Compound	Symmetry	Functional	Calculated bandgap [eV]
SnSTe	F-43m	DFT-PBEsol	0.0